Within transition-state theory on optB88-vdW//r²SCAN+rVV10, the reaction C8H11O3Si* + H* → C8H12O3Si at a full inhibitor layer of trimethoxy(phenyl)silane (bound by SiPh(OMe)3 + H* → SiC8H11O2* + CH4O; 2.5 per nm²) on amorphous HfO₂ with 6.7 OH/nm² (surface cell area 1.19 nm²) (remark: r2SCAN+rVV10 missed its lab check on layers' densities and losses; an unconfirmed saddle; one patch of a glass that a learned potential made; the loss may only thin the layer; with estimated vibrations) is found to have a log10 of net reaction events per site per second at 150 °C, disregarding competing reactions of -5.2, a log10 of net reaction events per site per second at 250 °C, disregarding competing reactions of 0.0, a log10 of net reaction events per site per second at 350 °C, disregarding competing reactions of 3.4 and a log10 of net reaction events per site per second at 450 °C, disregarding competing reactions of 5.2.